Q: What does GGA-PBEsol give for Hg3SeTe2 [#156]?
A: The wavenumber of the lowest-lying optical phonon at the Brillouin zone centre (negative if imaginary) is 17.70 cm-1.

Task: estimate the GGA-PBE result for AlB2N3 [Imm2] (+2.25% shear strain between [010] and [001]).
Answer: wavenumber of the lowest-lying optical phonon at the Brillouin zone centre (negative if imaginary) 352.9 cm-1, ε∞ (isotropic average) 4.783 and directionally averaged long-wavelength refractive index 2.187

Q: What does BLYP give for Pb2ZrTiO6 [#25] (remark: doubtful: it relaxed to a cell whose proportions differ from the given one's by over 8%)?
A: The wavenumber of the lowest-lying optical phonon at the Brillouin zone centre (negative if imaginary) is 49.93 cm-1.

Q: What does PET-OMAD-S (machine-learned potential) give for wurtzite GaAs [#186] ((0001) biaxial strain, ε = +1.5%)?
A: The wavenumber of the lowest-lying optical phonon at the Brillouin zone centre (negative if imaginary) is 53.33 cm-1.

Task: estimate the MACE-MPA-0 (machine-learned potential) result for ScGe2TaO6 [#38].
Answer: wavenumber of the lowest-lying optical phonon at the Brillouin zone centre (negative if imaginary) 73.13 cm-1

Task: estimate the LDA result for Si2CGe [I-42d] (+1.5% biaxial strain in the (100) plane).
Answer: wavenumber of the lowest-lying optical phonon at the Brillouin zone centre (negative if imaginary) 156.1 cm-1

Q: What does PET-OMAD-S (machine-learned potential) give for Hg3ZnTe4 [#115] ((001) biaxial strain, ε = +2.4%)?
A: The wavenumber of the lowest-lying optical phonon at the Brillouin zone centre (negative if imaginary) is 11.35 cm-1.

Q: What does MACE-MPA-0 (machine-learned potential) give for GeSn2N4 [#11]?
A: The wavenumber of the lowest-lying optical phonon at the Brillouin zone centre (negative if imaginary) is 59.69 cm-1.